First-principles data

monoclinic SnGe₃Te₄ (space group C2/m)
functional: r²SCAN
shortest distance from Ge to its first shell of neighbours: 2.938 Å
longest distance from Ge to its first shell of neighbours: 3.075 Å

monoclinic Ge₂SiN₄ (space group P2₁/m)
functional: GGA-PBE
shortest distance from Ge to its first shell of neighbours: 1.841 Å
longest distance from Ge to its first shell of neighbours: 1.871 Å

monoclinic Si₂GeO₆ (space group C2), +1.5% biaxial strain in the (001) plane
functional: GGA-PBEsol
remark: doubtful
shortest distance from Ge to its first shell of neighbours: 1.758 Å
longest distance from Ge to its first shell of neighbours: 1.760 Å

orthorhombic GeSiO₄ (space group C222₁), +3.6% shear strain between [010] and [100]
functional: GGA-PBE
remark: doubtful
shortest distance from Ge to its first shell of neighbours: 1.767 Å
longest distance from Ge to its first shell of neighbours: 1.771 Å

monoclinic GeSi₂N₄ (space group Pm)
functional: GGA-PBEsol
shortest distance from Ge to its first shell of neighbours: 1.794 Å
longest distance from Ge to its first shell of neighbours: 1.836 Å